## Y3Sb2Se (P-3m1), sulfur incorporated on the selenium sublattice, 1 in every 4 substituted
GGA-PBEsol results
ΔE_sub: -0.30 eV